DFT results

[r2SCAN meta-GGA] cubic ZnS:Br (F-43m) with Br_S on 1.56% of S sites, 4.0×10²⁰ cm⁻³, periodic array of neutral dopants, at the undoped r2SCAN lattice, no spin-orbit coupling (remark: not checked against measurements): rigid-band Fermi level above the CBM of the pristine host at the same electron density = 0.732 eV, g(E_F) of the undoped host in the rigid-band model at equal electron concentration = 1.1e+21 per eV per cm³
[transition-state theory on r²SCAN+rVV10] Mo2N(001) (β phase, bare surface), etch step CH3F(g) → CH3 (on 1 Mo) + F (on 1 Mo) (CH3F breaking its C-F bond), 1.44 nm² cell (remark: not checked against measurements; its electronic state is in doubt; r2SCAN+rVV10's magnetism here may be an artefact; the surface is metastable, as it has a lower form): common logarithm of the reaction frequency per free site in s⁻¹ at 25 °C, gas supplied at 1 Torr = 0.6, common logarithm of the reaction frequency per free site in s⁻¹ at 250 °C, gas supplied at 1 Torr = 1.8, common logarithm of the reaction frequency per free site in s⁻¹ at 600 °C, gas supplied at 1 Torr = 2.7, log10 k_ads→TS (s⁻¹) at 25 °C, adsorbed state as reactant = 2.2, log10 k_ads→TS (s⁻¹) at 250 °C, adsorbed state as reactant = 7.1, log10 k_ads→TS (s⁻¹) at 600 °C, adsorbed state as reactant = 9.8
[DD-r²SCAN] Ge-I, sulfur–tin complex (S_{Ge}–Sn_{Ge}), net spin 0 μB at charge +2 and 1 μB at charge +1: transition level ε(+/2+) measured from the VBM = 0.23 eV, transition level ε(+/2+) measured down from the CBM = 0.47 eV
[r²SCAN+rVV10] hydroxylated bixbyite Y2O3(111) with a bridging OH coverage of 3.1 per nm², in which 3.1 OH per nm² have been replaced by Br, 1.94 nm² cell: initial mean Bader charge of surface Y later bonded to 1 added Br = 2.22 e, mean Bader charge of surface Y bonded to 1 added Br, after modification = 2.20 e, ⟨d(Y–O)⟩ of the intact back bonds before modification for surface Y bonded to 1 of the added Br atoms = 2.277 Å, average length of the unbroken Y–O back bonds after surface modification, for surface Y atoms with 1 added Br attached = 2.267 Å
[HSE06 hybrid DFT] BN (boron nitride) (F-43m, cubic), substitutional Cu on the B site, charge +1, spin 3/2, about Td symmetry, nucleus: Cu with 4 N at 1.80 Å, part of the defect and with the most spin (remark: transition-metal guests' couplings missed their lab check; much of the isotropic part may be the PAW potential's error; the orbital term is left out, and may be large): smallest-magnitude principal value of the ⁶³Cu hyperfine tensor = -238 MHz, intermediate-magnitude principal value of the ⁶³Cu hyperfine tensor = -238 MHz, principal copper-63 hyperfine component of greatest magnitude = -238 MHz, core spin-polarization contribution to A_iso(⁶³Cu) = -60.5 MHz
[LAK on r²SCAN geometries] a-Ga2O3, O atom (bonded to 3 Ga; 3.01 Å from the defect) at interstitial H (charge -1; as a hydroxyl; nearest metals Ga at 2.3 Å, Ga at 2.3 Å, Ga at 2.4 Å, Ga at 2.5 Å and Ga at 2.9 Å) (remark: such values missed their lab check; a learned potential made the glass; metals trap two of the electrons; includes a lasting rearrangement of the glass): ¹⁷O NMR quadrupolar coupling parameter C_Q = 5.64 MHz
[RPBE//rev-vdW-DF2] AlH3(N(CH3)3) adsorbed on Al-terminated θ-CuAl2(001) precovered with 6.2 I per nm², 1.46 nm² cell (remark: the same calculation in rev-vdW-DF2 missed its lab check on clean surfaces; the layer rearranges into a higher form than its reference, and a lower one may exist): chemisorption or physisorption energy (negative if bound) = 0.43 eV, change in adsorption energy relative to the clean surface (positive = weaker binding) = 1.47 eV
[r2SCAN meta-GGA] α-Al2O3, iron at an interstitial site (Fe_{i}), charge +2, atom: Al with 6 O at 1.83 to 1.98 Å and 1 Fe at 2.22 Å, 2.2 Å from the defect (remark: the ground state's spin is unsure): QTAIM atomic charge of Al in the ground state = 2.49 e, shift in the QTAIM atomic charge of Al from its value in the defect-free crystal = -0.02 e
[r2SCAN meta-GGA] Mo (Im-3m, #229), ordered substitutional alloy with Sc occupying 1/16 of the Mo sites, neutral Mo15Sc cell of symmetry Pm-3m, in tension along [100], other stresses relaxed: strain perpendicular to both the pulling direction and [010] at 13.9% axial extension = -3.6 %, strain perpendicular to both the pulling direction and [010] at 15% axial extension = -4.0 %, strain perpendicular to both the pulling direction and [010] at 16.2% axial extension = -4.4 %, strain perpendicular to both the pulling direction and [010] at 17.5% axial extension = -4.8 %
[r2SCAN meta-GGA] Mo in place of Ru at the RuAl(110) / 3C-SiC(111) (Si-terminated) coincidence interface, one solute atom per 1.64 nm², matched at 13:20 surface cells, rotated by 16.1°, SiC strained by 0.8% and -1.3% (remark: not checked against measurements; an idealized interface, with no sites tried inside the SiC; the host has moments that may be an artifact): minimum segregation energy over all sites, relative to a substitutional site in bulk RuAl (negative if bound) = -0.52 eV
[optB88-vdW//rev-vdW-DF2] O2 dissociation (O2* → 2 O*) on Rh(211) with 1.7 preadsorbed Cp ligands per nm², 1.78 nm² cell (remark: the same calculation in rev-vdW-DF2 missed its lab check on clean surfaces' barriers; the search may have missed a lower arrangement of the layer; any barrier to entering the layer is left out): E_a,app (from the gas-phase reactant) = -2.25 eV
[rev-vdW-DF2] (101) surface of α-cristobalite SiO2 with 4.9 Q³ silanols/nm², band of the rock of CH3 bonded to O (2 modes per cell) at the reacting site after the step O-HfCl3* + MeOH → O-HfCl2(OMe)* + HCl (earlier: HfCl4 binds at O-H and loses Cl as HCl), 1.6 nm² cell (remark: such values missed their lab check in r2SCAN+rVV10; the product may have lower forms): intensity-weighted mean harmonic frequency = 1144 cm^-1
[TASK] V_As close to the interface of Al2O3 and As-terminated GaAs(001), 0.7 Å into the GaAs from interface 1, the upper As-terminated (001) face of GaAs against Al2O3, at a site bonded to 2 Al + 2 Ga (remark: one site in one model; includes a wider rearrangement of the stack; the defect moves or rebonds away from this site; the same calculation in HSE06 missed its lab check): effective correlation energy U_eff at charge state 0 = 0.66 eV
[PW6B95-D3(BJ)//ωB97X-D3(BJ)] gas-phase protolysis PtH(CH3)2Cp + H2 → PtH2(CH3)Cp + CH4 (remark: the same calculation in ωB97M-V missed its lab check on transition metals' reaction enthalpies): Δ_rH(298 K) = -78.4 kJ mol⁻¹
[transition-state theory with Eckart tunneling on r²SCAN-D4//ωB97X-D3(BJ)] gas-phase protonolysis (CH3C5H4)Pt(CH3)3 + CH3CH2OH → Pt(CH3CH2O)(CH3)3 + CH3C5H5, MeCpH: 1-methylcyclopentadiene (remark: the same calculation in ωB97M-V missed its lab check on rates): common logarithm of the high-pressure limiting rate coefficient in cm³ molecule⁻¹ s⁻¹ at 100 °C = -25.9, common logarithm of the high-pressure limiting rate coefficient in cm³ molecule⁻¹ s⁻¹ at 200 °C = -22.3, common logarithm of the high-pressure limiting rate coefficient in cm³ molecule⁻¹ s⁻¹ at 300 °C = -20.8, common logarithm of the high-pressure limiting rate coefficient in cm³ molecule⁻¹ s⁻¹ at 400 °C = -19.9
[TASK] N vacancy close to the Si(111)/Si3N4 interface, 4.5 Å into the amorphous Si3N4 from interface 1, at a site bonded to 3 Si (remark: one site in one model; the same calculation in HSE06 missed its lab check): effective correlation energy U_eff at charge state 0 = -1.10 eV